{"compound": "Ca2Mn(BO3)2", "space_group": "P-1", "method": "r2SCAN+U shifted to the HSE06 gap", "n∞": 1.77, "electronic contribution to the dielectric constant": 3.12, "refractive index at 589 nm": 1.79, "long-wavelength refractive-index anisotropy": 0.060, "double refraction for 589 nm light": 0.062, "Abbe number": 53}
{"compound": "BiCmV2O8", "space_group": "I-4m2", "method": "r2SCAN shifted to the HSE06 gap", "n∞": 2.14, "electronic contribution to the dielectric constant": 4.57, "refractive index at 589 nm": 2.20, "long-wavelength refractive-index anisotropy": 0.180, "double refraction for 589 nm light": 0.197, "Abbe number": 26}
{"compound": "lanthanum americium chloride (LaAmCl₆)", "space_group": "P-6", "method": "r2SCAN+rVV10 shifted to the HSE06 gap", "n∞": 1.89, "electronic contribution to the dielectric constant": 3.57, "refractive index at 589 nm": 1.94, "long-wavelength refractive-index anisotropy": 0.076, "double refraction for 589 nm light": 0.116, "Abbe number": 15}
{"compound": "cesium gadolinium copper sulfide (CsGd₂CuS₄)", "space_group": "Cmcm", "method": "r2SCAN+rVV10 shifted to the HSE06 gap", "n∞": 2.42, "electronic contribution to the dielectric constant": 5.84, "refractive index at 589 nm": 2.60, "long-wavelength refractive-index anisotropy": 0.132, "double refraction for 589 nm light": 0.200, "direct absorption edge (α = 1 μm⁻¹) [eV]": 2.80}
{"compound": "BaCrO₇P₂", "space_group": "P-1", "method": "r2SCAN+U shifted to the HSE06 gap", "n∞": 1.67, "electronic contribution to the dielectric constant": 2.77, "refractive index at 589 nm": 1.68, "long-wavelength refractive-index anisotropy": 0.019, "double refraction for 589 nm light": 0.020, "Abbe number": 75}
{"compound": "Bi₂Cu₂HfO₄S₂", "space_group": "I4/mmm", "method": "r2SCAN shifted to the HSE06 gap", "n∞": 2.91, "electronic contribution to the dielectric constant": 8.46, "refractive index at 589 nm": 3.25, "long-wavelength refractive-index anisotropy": 0.026, "double refraction for 589 nm light": 0.026, "direct absorption edge (α = 1 μm⁻¹) [eV]": 1.80}
{"compound": "arsenenic acid", "space_group": "P2₁/c", "method": "r2SCAN+rVV10 shifted to the HSE06 gap", "n∞": 1.67, "electronic contribution to the dielectric constant": 2.80, "refractive index at 589 nm": 1.69, "long-wavelength refractive-index anisotropy": 0.093, "double refraction for 589 nm light": 0.096, "Abbe number": 56}
{"compound": "C₂₈H₃₀N₄O₂S₂", "space_group": "P-1", "method": "r2SCAN+rVV10 shifted to the HSE06 gap", "n∞": 2.02, "electronic contribution to the dielectric constant": 4.09, "long-wavelength refractive-index anisotropy": 0.697, "double refraction for 589 nm light": 1.984, "direct absorption edge (α = 1 μm⁻¹) [eV]": 1.68, "calculated optical absorption onset relative to Eg [eV]": 0.22}
{"compound": "rubidium lead zinc fluoride (Rb₂PbZnF₆)", "space_group": "Fm-3m", "method": "r2SCAN shifted to the HSE06 gap", "n∞": 1.59, "electronic contribution to the dielectric constant": 2.54, "refractive index at 589 nm": 1.61, "Abbe number": 43, "direct absorption edge (α = 1 μm⁻¹) [eV]": 6.30, "calculated optical absorption onset relative to Eg [eV]": 0.81}
{"compound": "cesium lithium ruthenium chloride (CsLiRuCl₆)", "space_group": "P312", "method": "r2SCAN+rVV10 shifted to the HSE06 gap", "n∞": 1.88, "electronic contribution to the dielectric constant": 3.55, "refractive index at 589 nm": 1.58, "long-wavelength refractive-index anisotropy": 0.066, "double refraction for 589 nm light": 0.482, "direct absorption edge (α = 1 μm⁻¹) [eV]": 1.82}
{"compound": "F₆Ga₂Si", "space_group": "Pnnm", "method": "r2SCAN shifted to the HSE06 gap", "n∞": 1.60, "electronic contribution to the dielectric constant": 2.55, "refractive index at 589 nm": 1.63, "long-wavelength refractive-index anisotropy": 0.067, "double refraction for 589 nm light": 0.083, "Abbe number": 24}
{"compound": "rubidium silver neptunium bromide (RbAgNpBr₆)", "space_group": "P-31c", "method": "r2SCAN+rVV10 shifted to the HSE06 gap", "n∞": 1.83, "electronic contribution to the dielectric constant": 3.33, "refractive index at 589 nm": 1.91, "long-wavelength refractive-index anisotropy": 0.030, "double refraction for 589 nm light": 0.062, "direct absorption edge (α = 1 μm⁻¹) [eV]": 2.44}